DFT results

At the r2SCAN meta-GGA level, Mg2In7 (space group P-31m) shows an average net Bader charge per Mg atom of 1.38 e and an average net Bader charge per In atom of -0.39 e. According to r2SCAN+rVV10, orthorhombic PbC₂O₄·2H₂O (space group Pnma, orthorhombic) has an electron effective mass of 9.70 m0.